Calculated properties

## fergusonite YNbO4, hafnium atom occupying an yttrium lattice site, on 1 of 8 sublattice sites
WC results
remark: doubtful: the moment doesn't fit the electron count, so bands are partly filled on this k-mesh
net spin moment of the cell: 0.838 μB
largest spin moment on one atom: 0.225 μB

## Ca2LaTaN4 (Pmn21), neutral Ca-on-Ta antisite, 32-atom cell
r2SCAN meta-GGA results
net spin moment of the cell: 3 μB
largest spin moment on one atom: 0.601 μB

## monoclinic lead cadmium sulfide PbCd5S6 (Pm), phosphorus atom occupying a sulfur lattice site (site 1 of 6), on 1 of 12 sublattice sites
MS-PBEl results
net spin moment of the cell: 0.991 μB
largest spin moment on one atom: 0.110 μB

## monoclinic potassium copper niobium selenide KCu2NbSe4 (Pm), arsenic atom occupying a selenium lattice site (next to 1 Cu and 1 Nb), on 1 of 16 sublattice sites
vdW-DF-cx results
net spin moment of the cell: 0.990 μB
largest spin moment on one atom: 0.510 μB

## monoclinic strontium scandium tantalum oxide Sr2ScTaO6 (C2/m), molybdenum atom occupying a tantalum lattice site, on 1 of 4 sublattice sites
r2SCAN meta-GGA results
net spin moment of the cell: 1 μB
largest spin moment on one atom: 0.569 μB

## triclinic thallium bismuth chloride TlBi2Cl7 (P-1), neutral chlorine vacancy defect (site 2 of 7), supercell of 40 atoms
r2SCAN meta-GGA results
net spin moment of the cell: 1.003 μB
largest spin moment on one atom: 0.412 μB

## trigonal Pb5Ge3O11 (P3), bismuth atom occupying a lead lattice site (site 7 of 9), on 1 of 15 sublattice sites
r2SCAN meta-GGA results
remark: doubtful
net spin moment of the cell: 0.500 μB
largest spin moment on one atom: 0.007 μB

## rhombohedral ordered In0.375Ga0.625P0.75As0.25 (R3m), neutral indium vacancy defect (site 2 of 3), supercell of 48 atoms
DFT-LDA results
remark: doubtful
net spin moment of the cell: 1 μB

## monoclinic calcium vanadium oxide CaV2O5 (P2_1/m), barium atom occupying a calcium lattice site, on 1 of 4 sublattice sites
r2SCAN+D3(BJ) results
net spin moment of the cell: 0.000 μB
largest spin moment on one atom: 0.768 μB

## InVO4-I, hafnium atom occupying an indium lattice site (site 2 of 2), on 1 of 4 sublattice sites
DFT-LDA results
net spin moment of the cell: 0.999 μB
largest spin moment on one atom: 0.340 μB

## rock-salt MgSe, chromium atom occupying a magnesium lattice site, on 1 of 16 sublattice sites
r2SCAN meta-GGA results
net spin moment of the cell: 4.001 μB
largest spin moment on one atom: 3.806 μB

## wolframite-type ScNbO4 (P2/c), Na substituting for Sc, 1 in 4
r2SCAN meta-GGA results
net spin moment of the cell: 2 μB
largest spin moment on one atom: 0.734 μB

## orthorhombic magnesium vanadium oxide MgVO3 (Cmcm), iron atom occupying a vanadium lattice site, on 1 of 8 sublattice sites
r2SCAN meta-GGA results
net spin moment of the cell: 11 μB
largest spin moment on one atom: 3.695 μB

## 3C-AlN, cobalt atom occupying an aluminum lattice site, on 1 of 27 sublattice sites
PBEsol+U results
net spin moment of the cell: 2 μB
largest spin moment on one atom: 1.972 μB

## trigonal AlBNP (P3m1), silicon atom occupying a boron lattice site, on 1 of 9 sublattice sites
DSH results
remark: doubtful
net spin moment of the cell: 0.250 μB
largest spin moment on one atom: 0.007 μB

## zinc-blende ZnS (F-43m), Rh substituting for Zn, 12.5% Rh
TM results
net spin moment of the cell: 2.996 μB
largest spin moment on one atom: 1.729 μB

## orthorhombic MgSiN2, gold atom occupying a silicon lattice site, x_Au = 12.5%
TASK results
net spin moment of the cell: 3 μB
largest spin moment on one atom: 0.767 μB

## monoclinic magnesium vanadium oxide MgV2O6 (C2/m), bromine atom occupying an oxygen lattice site (2-fold site), on 1 of 36 sublattice sites
HISS results
net spin moment of the cell: 1 μB
largest spin moment on one atom: 0.770 μB

## tetragonal potassium sodium vanadium oxide KNa2VO4 (I-42m), barium atom occupying a sodium lattice site, on 1 of 8 sublattice sites
SOGGA results
net spin moment of the cell: 1 μB
largest spin moment on one atom: 0.219 μB

## alpha-Ga2O3, tantalum atom occupying a gallium lattice site, on 1 of 16 sublattice sites
r2SCAN meta-GGA results
remark: doubtful: the moment doesn't fit the electron count, so bands are partly filled on this k-mesh
net spin moment of the cell: 1.482 μB
largest spin moment on one atom: 0.730 μB

## cubic SrTiO3, arsenic atom occupying an oxygen lattice site, on 1 of 24 sublattice sites
SCAN+rVV10 results
net spin moment of the cell: 1 μB
largest spin moment on one atom: 0.354 μB

## tetragonal magnesium rhodium nickel boride Mg2Rh5NiB2 (P4/mbm), neutral magnesium vacancy defect, supercell of 40 atoms
r2SCAN meta-GGA results
remark: doubtful
net spin moment of the cell: 5.445 μB
largest spin moment on one atom: 0.978 μB

## cubic potassium yttrium ruthenium hydride KYRuH6 (F-43m), barium atom occupying a potassium lattice site, on 1 of 8 sublattice sites
optB86b-vdW results
remark: doubtful: the moment doesn't fit the electron count, so bands are partly filled on this k-mesh
net spin moment of the cell: 0.777 μB
largest spin moment on one atom: 0.046 μB

## thortveitite-type In2Si2O7, cobalt atom occupying a silicon lattice site, on 1 of 8 sublattice sites
r2SCAN meta-GGA results
net spin moment of the cell: 5 μB
largest spin moment on one atom: 3.126 μB

## trigonal copper rhodium fluoride CuRhF6 (P-31c), oxygen atom occupying a fluorine lattice site, x_O = 8.33%
r2SCAN meta-GGA results
remark: doubtful: the cells may be in different spin or electronic states, so their differences needn't come from the stated change
net spin moment of the cell: 3 μB
largest spin moment on one atom: 0.881 μB

## trigonal strontium hafnium vanadium oxide Sr3HfV2O9 (P-3m1), neutral strontium vacancy defect (site 1 of 2), supercell of 30 atoms
HISS results
net spin moment of the cell: 2 μB
largest spin moment on one atom: 0.573 μB

## tetragonal lithium bromide LiBr (P4_2/mnm), tellurium atom occupying a bromine lattice site, on 1 of 16 sublattice sites
BEEF-vdW results
net spin moment of the cell: 0.999 μB
largest spin moment on one atom: 0.433 μB

## trigonal indium aluminum phosphide InAl2P3 (P3m1), neutral aluminum vacancy defect (site 2 of 4), supercell of 48 atoms
DFT (PBEsol) results
remark: doubtful: the moment doesn't fit the electron count, so bands are partly filled on this k-mesh
net spin moment of the cell: 1.663 μB
largest spin moment on one atom: 0.273 μB

## monoclinic AuPO4 (C2/c), germanium atom occupying a gold lattice site, on 1 of 6 sublattice sites
r2SCAN meta-GGA results
net spin moment of the cell: 1 μB
largest spin moment on one atom: 0.572 μB

## rhombohedral zirconium niobium oxide ZrNb3O6 (R-3), tungsten atom occupying a niobium lattice site, on 1 of 12 sublattice sites
DFT-LDA results
remark: doubtful: the moment doesn't fit the electron count, so bands are partly filled on this k-mesh
net spin moment of the cell: 0.791 μB
largest spin moment on one atom: 0.211 μB

## fluorite PuO2, chlorine atom occupying an oxygen lattice site, on 1 of 16 sublattice sites
r2SCAN meta-GGA results
net spin moment of the cell: 33 μB
largest spin moment on one atom: 4.324 μB

## orthorhombic tantalum oxide Ta2O5 (Pmmn), chromium atom occupying a tantalum lattice site, x_Cr = 25%
PBEsol+U results
net spin moment of the cell: 1 μB
largest spin moment on one atom: 0.900 μB